Calculated properties

With BEEF-vdW on rev-vdW-DF2 geometries, we obtain for an ordered monolayer of the phosphonic acid C6H6F9O3P (R-PO(OH)2 → RPO3H* + ½ H2, R = 1H,1H,2H,2H-perfluorohexyl) on unmodified aluminum (111) (2.42 molecules per nm², 1 per cell) (remark: not checked against measurements) a WF of the uncoated surface of 4.27 eV. With PBEsol, we obtain for the band of the rock of CH3 bonded to C (mixed with the rock of CH2 bonded to C and N; one mode per cell) at the reacting site after the step Si-H* + Hf(NEtMe)4 → Si-Hf(NEtMe)3* + HNEtMe on H:Si$_{0.5}$Ge$_{0.5}$(100)-2×1 with both atoms of every dimer singly H-terminated (1.2 nm² cell) (remark: not checked against measurements; one random arrangement of the alloy; the product may have lower forms; rough, from few k-points) an infrared intensity per cell, sum of the two in-plane polarizations of 1.5 km/mol.